crystal, case, functional, remark, binding energy (positive if bound) relative to 2 separate atoms of interstitial F 4.5 Å into the β-Ga2O3 (Fermi level at the CBM of β-Ga2O3) [eV]
V_O–2F complex near the a-Al2O3/β-Ga2O3(-201) interface, 0.7 Å into the a-Al2O3 from interface 2, HSE, one site in one model; includes a wider rearrangement of the stack; not checked against measurements, 6.01